Relaxed structures from a DFT study of a Si vacancy near the interface of Si3N4 on Si(001)

They can include metastable forms and reference structures, such as a clean host or a free molecule. Learned potentials proposed many of the starting structures, and made any amorphous part.

A periodic cell (H18N72Si162, charge +3, net moment 1 μB), relaxed in r2SCAN:
252
Lattice="11.5491 0 0 0 11.5491 0 0.5542 0.4135 28.1478" pbc="T T T"
N 6.863 3.536 0.046
Si 6.556 8.953 0.027
N 11.412 5.013 0.111
N 6.567 10.645 0.134
H 0.089 5.99 0.256
N 4.034 3.93 0.467
N 4.153 0.22 0.574
Si 9.738 0.43 0.801
Si 9.715 8.458 0.935
Si 9.921 4.542 0.957
Si 2.479 3.449 1.141
Si 5.631 3.799 1.222
Si 2.548 11.515 1.239
Si 2.807 7.716 1.33
Si 5.637 11.41 1.416
Si 5.204 7.833 1.54
Si 9.951 2.348 2.255
Si 2.122 5.66 2.357
Si 9.755 6.379 2.396
Si 5.864 5.811 2.523
Si 9.639 10.133 2.533
Si 5.976 1.913 2.589
Si 2.162 9.624 2.589
Si 2.261 1.8 2.714
Si 5.693 9.664 2.942
Si 8.014 2.151 3.745
Si 0.176 6.038 3.708
Si 0.198 2.133 3.803
Si 7.856 6.041 3.782
Si 0.106 9.861 3.795
Si 3.95 5.769 3.918
Si 7.798 9.839 3.972
Si 4.131 1.919 4.074
Si 3.821 9.715 4.253
Si 0.165 4.097 5.13
Si 7.912 4.071 5.135
Si 0.148 0.213 5.217
Si 7.877 0.262 5.247
Si 0.148 7.902 5.177
Si 4.027 3.917 5.322
Si 7.838 7.869 5.269
Si 3.922 7.683 5.38
Si 3.983 0.108 5.518
Si 9.811 4.046 6.533
Si 9.79 0.168 6.619
Si 2.04 4.016 6.585
Si 6.004 4.018 6.575
Si 5.927 7.816 6.643
Si 9.791 7.836 6.587
Si 1.986 0.191 6.716
Si 5.995 0.173 6.703
Si 1.97 7.816 6.682
Si 9.787 2.139 7.934
Si 2.009 2.144 8.01
Si 5.953 2.136 7.993
Si 1.992 5.881 8.028
Si 5.953 5.897 7.996
Si 9.791 5.919 7.976
Si 2.041 9.768 8.017
Si 5.959 9.751 8.001
Si 9.789 9.761 7.973
Si 3.983 2.15 9.302
Si 7.887 2.155 9.328
Si 3.978 5.949 9.293
Si 4.006 9.76 9.322
Si 11.649 2.143 9.376
Si 11.635 5.832 9.444
Si 7.881 5.906 9.358
Si 7.884 9.707 9.368
Si 11.669 9.706 9.4
Si 4.013 0.179 10.588
Si 7.851 0.202 10.617
Si 11.723 0.197 10.67
Si 3.938 4.069 10.673
Si 4.003 7.833 10.705
Si 7.843 4.021 10.79
Si 7.853 7.79 10.762
Si 11.713 7.769 10.779
Si 11.574 3.93 10.918
Si 5.925 0.221 11.941
Si 9.77 11.445 11.886
Si 5.842 4.098 12.04
Si 2.125 11.722 11.97
Si 2.07 4.084 12.111
Si 9.78 7.69 12.106
Si 2.116 7.81 12.13
Si 5.899 7.817 12.11
Si 9.611 3.827 12.385
Si 2.251 2.099 13.309
Si 5.956 2.15 13.294
Si 2.093 9.832 13.336
Si 5.984 9.861 13.268
Si 9.795 9.674 13.397
Si 2.141 5.929 13.618
Si 5.868 5.914 13.57
Si 9.768 5.855 13.648
Si 8.121 2.206 14.231
Si 4.066 10.013 14.57
Si 0.435 2.034 14.716
Si 7.856 9.77 14.68
Si 11.734 9.758 14.712
Si 4.106 2.21 14.817
Si 7.789 5.875 14.945
Si 11.763 5.952 14.985
Si 4.027 5.938 15.128
Si 7.958 0.325 15.734
Si 7.918 3.74 16.004
Si 4.134 8.227 15.986
Si 11.616 11.719 15.998
Si 4.057 0.281 16.101
Si 11.726 3.837 16.087
Si 7.777 7.895 16.151
Si 11.842 7.985 16.264
Si 4.03 3.836 16.571
H 9.619 9.808 17.11
Si 9.688 0.702 17.265
Si 9.82 3.167 17.271
Si 9.743 8.322 17.31
Si 6.111 11.773 17.295
Si 2.053 0.26 17.4
Si 2.366 8.689 17.39
Si 5.937 8.573 17.452
Si 6.217 3.228 17.609
Si 1.857 3.308 17.741
N 6.232 10.208 18.047
N 2.094 10.268 18.233
N 6.335 1.574 18.403
N 1.653 1.647 18.458
N 2.782 7.446 18.533
N 9.831 4.009 18.846
N 5.653 7.493 18.777
H 6.941 10.175 18.792
N 6.684 4.344 18.897
N 1.357 4.526 18.918
H 11.597 7.187 18.883
H 6.478 7.01 19.119
N 4.042 5.123 19.404
Si 4.194 6.863 19.407
N 11.132 9.9 19.425
Si 9.927 11.16 19.392
Si 1.365 7.341 19.53
Si 8.248 4.08 19.648
Si 9.823 8.723 19.614
Si 11.352 4.258 19.749
Si 1.241 10.16 19.79
Si 0.794 1.376 20.046
Si 5.396 4.315 20.148
N 8.748 10.09 20.109
N 10.675 0.897 20.17
Si 6.44 1.694 20.189
Si 2.499 4.905 20.248
H 10.055 1.675 20.369
N 1.649 8.742 20.532
N 7.847 2.628 20.582
N 0.527 2.934 20.644
N 5.122 2.712 20.65
N 1.759 6.337 20.8
N 1.595 11.545 20.796
H 4.009 10.258 20.863
N 9.295 7.768 20.972
H 6.125 8.687 21.024
N 8.411 5.056 21.062
N 4.17 7.176 21.18
N 10.967 5.073 21.254
N 6.005 0.573 21.477
Si 2.592 7.731 21.523
N 5.799 5.105 21.634
H 6.546 5.787 21.599
Si 8.35 9.226 21.596
Si 9.61 6.157 21.671
N 6.627 9.23 21.725
N 3.111 4.376 21.793
N 3.998 10.405 21.873
Si 11.262 3.491 22.035
Si 8.314 3.594 21.971
Si 4.898 1.81 22.124
Si 4.306 5.702 22.202
Si 2.667 11.483 22.226
N 3.183 1.586 22.336
Si 5.71 10.586 22.278
N 9.796 2.776 22.36
H 11.601 8.781 22.496
Si 2.515 3.113 22.822
H 11.038 11.558 22.798
N 11.311 7.97 23.032
N 2.415 8.082 23.105
N 0.829 3.043 23.21
N 8.971 9.544 23.222
N 9.292 6.42 23.403
N 8.001 3.813 23.683
N 8.228 0.946 23.844
N 5.448 2.04 23.794
Si 9.822 8.084 23.817
N 2.106 10.846 23.798
N 10.899 11.523 23.807
Si 9.111 2.416 23.882
N 4.228 5.942 23.906
Si 1.109 7.427 23.919
N 6.057 10.831 23.991
N 1.362 5.785 24.08
H 4.444 7.928 24.23
Si 9.234 11.085 24.166
Si 2.674 9.25 24.307
Si 6.593 0.889 24.428
N 3.085 3.527 24.365
H 0.595 5.273 24.506
Si 8.388 5.331 24.459
Si 2.83 5.201 24.736
N 4.306 8.826 24.686
Si 11.987 2.744 24.834
Si 0.806 11.54 24.768
N 7.043 6.306 24.878
Si 5.498 5.637 25.013
N 10.275 2.511 25.061
Si 4.472 2.795 25.054
N 1.408 8.432 25.314
Si 5.56 9.777 25.272
N 1.293 1.485 25.533
N 10.099 8.395 25.545
N 5.245 4.134 25.788
N 8.818 10.841 25.849
N 11.939 4.08 25.91
N 9.103 4.888 26.001
N 11.896 10.709 26.143
N 6.586 1.011 26.183
Si 10.295 3.727 26.234
Si 11.665 9.029 26.243
N 3.93 1.729 26.306
N 6.988 8.843 26.28
Si 8.821 9.225 26.339
Si 6.767 7.077 26.436
N 2.815 5.329 26.481
N 4.766 10.577 26.525
N 5.194 6.515 26.569
Si 2.311 1.714 26.931
Si 5.041 0.636 26.993
H 4.04 10.039 26.979
Si 8.004 11.929 27.016
Si 4.444 5.056 27.064
Si 1.421 4.569 27.155
H 10.205 3.258 27.626
Si 8.572 5.088 27.665
N 7.783 6.587 27.693
Si 12.02 11.05 27.816
N 9.044 1.291 27.935
N 2.058 3.174 27.94
N 11.611 9.231 28.022
N 2.035 11.882 28.001
H 7.736 2.979 28.122
H 8.384 7.312 28.072
H 2.967 8.312 28.051
N 8.845 9.007 28.056

A periodic cell (H18N72Si162, charge +4), relaxed in r2SCAN:
252
Lattice="11.5491 0 0 0 11.5491 0 0.5542 0.4135 28.1478" pbc="T T T"
N 6.872 3.543 0.05
Si 6.557 8.961 0.016
N 11.43 4.999 0.131
N 6.582 10.655 0.139
H 0.054 5.996 0.211
N 4.038 3.923 0.468
N 4.16 0.221 0.577
Si 9.74 0.416 0.792
Si 9.716 8.461 0.922
Si 9.929 4.525 0.952
Si 2.485 3.436 1.132
Si 5.635 3.803 1.222
Si 2.555 11.517 1.231
Si 2.806 7.723 1.323
Si 5.647 11.413 1.413
Si 5.206 7.841 1.531
Si 9.95 2.337 2.266
Si 2.123 5.666 2.358
Si 9.75 6.383 2.398
Si 5.862 5.818 2.518
Si 9.634 10.13 2.54
Si 5.981 1.917 2.592
Si 2.159 9.623 2.597
Si 2.264 1.802 2.725
Si 5.696 9.664 2.942
Si 0.174 6.027 3.698
Si 0.203 2.127 3.806
Si 8.017 2.147 3.753
Si 7.854 6.039 3.78
Si 0.099 9.859 3.791
Si 3.952 5.768 3.915
Si 7.795 9.837 3.975
Si 4.138 1.919 4.075
Si 3.823 9.721 4.25
Si 0.162 4.097 5.139
Si 7.909 4.071 5.14
Si 0.147 0.208 5.226
Si 0.142 7.899 5.179
Si 7.878 0.26 5.255
Si 4.024 3.918 5.325
Si 7.834 7.867 5.274
Si 3.924 7.68 5.376
Si 3.985 0.107 5.524
Si 9.809 4.044 6.539
Si 9.79 0.165 6.625
Si 2.042 4.013 6.591
Si 6.003 4.016 6.578
Si 5.923 7.817 6.643
Si 9.787 7.835 6.587
Si 1.988 0.188 6.719
Si 5.996 0.171 6.707
Si 1.972 7.814 6.675
Si 9.785 2.136 7.941
Si 2.005 2.139 8.015
Si 5.95 2.133 7.996
Si 1.989 5.881 8.028
Si 5.944 5.897 7.997
Si 9.785 5.92 7.979
Si 5.957 9.749 8.003
Si 2.04 9.763 8.017
Si 9.79 9.759 7.978
Si 3.981 2.148 9.304
Si 7.883 2.155 9.33
Si 3.975 5.949 9.296
Si 4.005 9.755 9.323
Si 11.648 2.141 9.38
Si 11.633 5.834 9.443
Si 7.875 5.91 9.357
Si 7.882 9.708 9.37
Si 11.671 9.705 9.401
Si 4.008 0.175 10.587
Si 7.844 0.199 10.617
Si 11.721 0.194 10.672
Si 3.93 4.066 10.674
Si 3.999 7.832 10.708
Si 7.834 4.023 10.787
Si 7.848 7.792 10.763
Si 11.712 7.771 10.78
Si 11.571 3.933 10.916
Si 5.919 0.218 11.941
Si 9.764 11.443 11.887
Si 5.837 4.099 12.039
Si 2.122 11.721 11.972
Si 2.064 4.084 12.113
Si 9.778 7.696 12.106
Si 2.114 7.809 12.133
Si 5.896 7.816 12.112
Si 9.608 3.838 12.372
Si 2.252 2.097 13.309
Si 5.947 2.149 13.291
Si 2.09 9.831 13.337
Si 5.98 9.859 13.269
Si 9.792 9.676 13.404
Si 2.14 5.929 13.619
Si 5.863 5.912 13.569
Si 9.767 5.859 13.647
Si 8.11 2.197 14.23
Si 4.062 10.012 14.572
Si 0.442 2.031 14.723
Si 7.852 9.767 14.683
Si 11.734 9.758 14.715
Si 4.104 2.211 14.819
Si 7.787 5.873 14.942
Si 11.762 5.952 14.986
Si 4.025 5.936 15.13
Si 7.954 0.32 15.737
Si 7.92 3.738 16
Si 4.135 8.225 15.986
Si 11.612 11.718 16.001
Si 4.056 0.28 16.101
Si 11.726 3.837 16.087
Si 7.777 7.891 16.151
Si 11.842 7.984 16.265
Si 4.03 3.837 16.573
H 9.617 9.807 17.104
Si 9.685 0.703 17.266
Si 9.822 3.166 17.271
Si 9.743 8.322 17.31
Si 6.108 11.771 17.297
Si 2.053 0.261 17.403
Si 2.367 8.689 17.392
Si 5.937 8.571 17.453
Si 6.218 3.224 17.61
Si 1.859 3.308 17.743
N 6.232 10.205 18.047
N 2.092 10.268 18.232
N 6.335 1.573 18.403
N 1.653 1.647 18.458
N 2.782 7.446 18.532
N 9.832 4.008 18.845
N 5.654 7.488 18.774
H 6.938 10.173 18.795
N 6.686 4.343 18.895
N 1.358 4.526 18.918
H 11.597 7.186 18.883
H 6.479 7 19.111
N 4.042 5.121 19.403
Si 4.195 6.86 19.406
N 11.132 9.901 19.424
Si 9.926 11.16 19.394
Si 1.365 7.339 19.53
Si 8.249 4.08 19.648
Si 9.823 8.724 19.614
Si 11.353 4.258 19.749
Si 1.24 10.16 19.791
Si 0.794 1.376 20.047
Si 5.397 4.314 20.147
N 8.748 10.091 20.11
N 10.675 0.899 20.167
Si 6.441 1.693 20.191
Si 2.499 4.903 20.25
H 10.054 1.677 20.366
N 1.649 8.742 20.532
N 7.848 2.629 20.583
N 5.122 2.711 20.649
N 0.529 2.935 20.647
N 1.761 6.336 20.801
N 1.595 11.545 20.796
H 4.008 10.252 20.865
N 9.296 7.77 20.972
H 6.122 8.678 21.035
N 8.412 5.057 21.06
N 4.172 7.175 21.179
N 10.968 5.074 21.253
N 6.006 0.572 21.478
Si 2.594 7.731 21.521
N 5.801 5.104 21.634
H 6.546 5.788 21.595
Si 8.348 9.226 21.595
Si 9.61 6.158 21.667
N 6.626 9.229 21.728
N 3.113 4.376 21.795
N 3.998 10.405 21.875
Si 11.262 3.494 22.036
Si 8.313 3.597 21.971
Si 4.898 1.811 22.122
Si 4.308 5.702 22.201
Si 2.668 11.483 22.224
N 3.183 1.586 22.337
Si 5.71 10.586 22.277
N 9.796 2.78 22.363
H 11.604 8.777 22.487
Si 2.514 3.113 22.822
H 11.041 11.563 22.796
N 11.314 7.972 23.031
N 2.419 8.08 23.105
N 0.828 3.047 23.213
N 8.972 9.546 23.222
N 9.293 6.423 23.401
N 8 3.817 23.685
N 8.23 0.949 23.844
N 5.449 2.042 23.793
Si 9.824 8.087 23.812
N 2.107 10.845 23.798
N 10.9 11.528 23.805
Si 9.11 2.42 23.883
N 4.23 5.942 23.907
Si 1.11 7.427 23.916
N 6.057 10.834 23.992
N 1.363 5.784 24.082
H 4.445 7.93 24.236
Si 9.236 11.088 24.161
Si 2.675 9.25 24.304
Si 6.595 0.892 24.424
N 3.086 3.527 24.367
H 0.592 5.271 24.495
Si 8.389 5.337 24.454
Si 2.832 5.201 24.734
N 4.306 8.828 24.692
Si 11.985 2.743 24.835
Si 0.808 11.539 24.763
N 7.045 6.31 24.881
Si 4.475 2.796 25.05
Si 5.501 5.638 25.012
N 10.272 2.514 25.068
N 1.411 8.43 25.313
Si 5.561 9.78 25.27
N 1.292 1.484 25.534
N 10.101 8.395 25.544
N 5.249 4.133 25.789
N 8.825 10.846 25.849
N 11.938 4.078 25.918
N 9.105 4.897 26.001
N 11.899 10.708 26.141
N 6.593 1.015 26.183
Si 10.293 3.732 26.233
Si 11.668 9.027 26.235
N 3.935 1.728 26.306
N 6.991 8.848 26.282
Si 8.825 9.229 26.332
Si 6.768 7.08 26.436
N 2.818 5.327 26.483
N 4.78 10.575 26.537
N 5.197 6.514 26.575
Si 2.316 1.71 26.923
Si 5.05 0.638 26.988
H 4.032 10.048 26.968
Si 8.015 11.939 27.011
Si 4.448 5.054 27.061
Si 1.429 4.563 27.155
H 10.191 3.288 27.642
Si 8.571 5.1 27.658
N 7.782 6.596 27.699
Si 12.024 11.047 27.811
N 9.058 1.304 27.927
N 2.063 3.167 27.94
H 2.96 8.315 28.047
N 11.617 9.228 28.02
N 2.04 11.881 28.001
H 7.732 2.983 28.105
H 8.388 7.321 28.069
N 8.847 9.014 28.053

A periodic cell (H18N72Si162, charge +1, net moment 1 μB), relaxed in r2SCAN:
252
Lattice="11.5491 0 0 0 11.5491 0 0.5542 0.4135 28.1478" pbc="T T T"
N 6.861 3.525 0.043
Si 6.558 8.941 0.042
N 11.407 5.019 0.098
N 6.549 10.63 0.128
H 0.102 5.988 0.266
N 4.034 3.931 0.466
N 4.15 0.212 0.573
Si 9.708 0.448 0.804
Si 9.922 4.549 0.977
Si 9.714 8.463 0.97
Si 2.478 3.453 1.148
Si 5.634 3.792 1.222
Si 2.543 11.512 1.241
Si 2.807 7.715 1.345
Si 5.635 11.402 1.418
Si 5.206 7.825 1.554
Si 9.959 2.36 2.224
Si 2.12 5.656 2.367
Si 9.762 6.379 2.382
Si 5.873 5.8 2.529
Si 9.621 10.192 2.495
Si 5.979 1.906 2.589
Si 2.155 9.628 2.593
Si 2.259 1.798 2.713
Si 5.697 9.663 2.949
Si 8.026 2.148 3.734
Si 0.171 6.043 3.719
Si 0.19 2.136 3.798
Si 7.868 6.036 3.785
Si 0.085 9.868 3.785
Si 3.957 5.761 3.921
Si 7.813 9.83 3.967
Si 4.132 1.915 4.073
Si 3.821 9.711 4.254
Si 0.166 4.094 5.127
Si 7.918 4.063 5.131
Si 0.148 0.212 5.209
Si 7.88 0.255 5.239
Si 0.149 7.912 5.168
Si 4.032 3.91 5.329
Si 7.843 7.868 5.265
Si 3.927 7.678 5.379
Si 3.985 0.107 5.52
Si 9.813 4.041 6.537
Si 9.793 0.168 6.619
Si 2.039 4.011 6.588
Si 6.012 4.013 6.58
Si 5.934 7.818 6.643
Si 9.795 7.837 6.589
Si 1.986 0.187 6.714
Si 6.002 0.172 6.703
Si 1.974 7.81 6.674
Si 9.79 2.135 7.941
Si 2.007 2.139 8.017
Si 5.963 2.131 8.002
Si 1.985 5.878 8.029
Si 5.954 5.9 7.996
Si 9.792 5.919 7.975
Si 2.051 9.756 8.008
Si 5.979 9.753 8.009
Si 9.798 9.76 7.978
Si 3.986 2.146 9.305
Si 7.895 2.149 9.347
Si 3.975 5.946 9.293
Si 4.018 9.761 9.319
Si 11.65 2.127 9.392
Si 7.88 5.918 9.36
Si 7.901 9.739 9.391
Si 11.693 9.703 9.39
Si 11.628 5.818 9.454
Si 4.034 0.176 10.595
Si 7.914 0.215 10.67
Si 11.73 0.163 10.665
Si 3.924 4.067 10.676
Si 4.004 7.834 10.706
Si 7.837 4.035 10.788
Si 7.862 7.805 10.764
Si 11.714 7.766 10.774
Si 11.546 3.917 10.936
Si 5.952 0.237 11.943
Si 5.832 4.103 12.036
Si 9.839 11.571 12.008
Si 2.136 11.722 11.961
Si 2.053 4.064 12.115
Si 9.788 7.707 12.116
Si 2.115 7.806 12.131
Si 5.905 7.828 12.109
Si 9.569 3.817 12.419
Si 2.214 2.083 13.326
Si 5.944 2.163 13.303
Si 2.087 9.832 13.336
Si 5.988 9.873 13.271
Si 9.808 9.692 13.387
Si 2.127 5.919 13.615
Si 5.863 5.921 13.567
Si 9.76 5.863 13.643
Si 8.117 2.259 14.217
Si 11.832 1.98 14.585
Si 4.064 10.015 14.567
Si 11.73 9.744 14.724
Si 7.869 9.788 14.675
Si 4.083 2.205 14.805
Si 7.783 5.89 14.947
Si 11.751 5.917 14.991
Si 4.018 5.935 15.121
Si 7.958 0.353 15.714
Si 7.902 3.756 16.011
Si 11.716 3.772 16.047
Si 4.13 8.226 15.982
Si 11.636 11.714 15.998
Si 4.047 0.283 16.101
Si 7.774 7.912 16.146
Si 11.843 7.961 16.262
Si 4.016 3.828 16.562
H 9.63 9.803 17.116
Si 9.691 0.699 17.251
Si 9.81 3.165 17.261
Si 9.745 8.316 17.306
Si 6.111 11.783 17.278
Si 5.933 8.58 17.447
Si 2.362 8.684 17.391
Si 2.034 11.796 17.39
Si 6.207 3.235 17.605
Si 1.833 3.301 17.717
N 6.23 10.217 18.039
N 2.105 10.257 18.242
N 6.33 1.578 18.402
N 1.647 1.64 18.456
N 2.782 7.443 18.539
N 9.829 4.007 18.845
N 5.652 7.502 18.781
H 6.952 10.184 18.771
N 6.682 4.346 18.903
N 1.354 4.523 18.911
H 11.593 7.182 18.89
H 6.476 7.008 19.107
N 4.043 5.124 19.407
Si 4.195 6.863 19.409
N 11.135 9.896 19.423
Si 9.927 11.157 19.378
Si 1.364 7.337 19.53
Si 8.248 4.077 19.647
Si 9.827 8.717 19.61
Si 11.351 4.253 19.743
Si 1.245 10.154 19.788
Si 0.793 1.37 20.036
Si 5.396 4.314 20.149
N 8.752 10.083 20.108
N 10.675 0.886 20.171
Si 6.438 1.692 20.183
Si 2.497 4.899 20.24
H 10.056 1.667 20.361
N 1.641 8.736 20.539
N 7.846 2.625 20.582
N 0.523 2.928 20.638
N 5.123 2.711 20.654
N 1.758 6.33 20.8
N 1.595 11.541 20.796
H 4.01 10.257 20.861
N 9.3 7.764 20.974
H 6.142 8.709 20.993
N 8.412 5.051 21.065
N 4.166 7.174 21.183
N 10.967 5.067 21.253
N 6.006 0.569 21.474
Si 2.586 7.724 21.526
N 5.798 5.104 21.636
H 6.547 5.783 21.604
Si 8.357 9.224 21.596
Si 9.611 6.152 21.674
N 6.632 9.229 21.72
N 3.111 4.373 21.788
N 4 10.403 21.872
Si 11.263 3.484 22.029
Si 8.317 3.587 21.971
Si 4.902 1.806 22.126
Si 4.303 5.699 22.201
Si 2.666 11.479 22.224
N 3.186 1.582 22.334
Si 5.713 10.583 22.278
N 9.798 2.767 22.358
H 11.6 8.779 22.505
Si 2.518 3.109 22.817
H 11.034 11.551 22.8
N 11.311 7.967 23.04
N 2.414 8.081 23.108
N 0.834 3.038 23.201
N 8.972 9.538 23.224
N 9.296 6.413 23.407
N 8.005 3.806 23.682
N 8.23 0.941 23.849
N 5.449 2.032 23.796
Si 9.823 8.08 23.827
N 2.106 10.843 23.797
N 10.899 11.514 23.81
Si 9.116 2.41 23.884
N 4.23 5.938 23.905
Si 1.109 7.427 23.929
N 6.06 10.824 23.99
N 1.366 5.784 24.079
H 4.446 7.924 24.222
Si 9.233 11.078 24.178
Si 2.675 9.248 24.311
Si 6.595 0.882 24.436
N 3.09 3.524 24.359
H 0.605 5.271 24.515
Si 8.396 5.32 24.468
Si 2.833 5.197 24.737
N 4.309 8.82 24.68
Si 11.996 2.745 24.828
Si 0.806 11.538 24.772
N 7.048 6.295 24.879
Si 5.501 5.632 25.014
N 10.287 2.511 25.053
Si 4.472 2.788 25.056
N 1.409 8.434 25.32
Si 5.563 9.769 25.276
N 1.299 1.485 25.528
N 10.1 8.393 25.551
N 5.244 4.129 25.785
N 11.95 4.083 25.895
N 8.811 10.832 25.855
N 9.109 4.872 26.005
N 11.896 10.711 26.146
N 6.578 1.001 26.183
Si 10.309 3.716 26.24
N 3.928 1.727 26.308
N 6.985 8.834 26.281
Si 11.668 9.033 26.26
Si 6.772 7.068 26.439
Si 8.822 9.22 26.354
N 2.818 5.327 26.478
N 4.75 10.574 26.512
N 5.197 6.509 26.565
Si 2.309 1.712 26.938
Si 5.036 0.627 26.996
H 4.04 10.029 26.983
Si 7.999 11.931 27.033
Si 4.446 5.052 27.066
Si 1.419 4.57 27.155
H 10.262 3.242 27.621
Si 8.582 5.073 27.677
N 7.791 6.575 27.689
Si 11.998 11.071 27.826
N 9.031 1.319 27.907
N 2.058 3.177 27.939
N 11.601 9.243 28.029
N 2.036 11.88 27.997
H 7.753 2.97 28.136
H 8.387 7.303 28.071
H 2.974 8.306 28.064
N 8.842 8.995 28.065
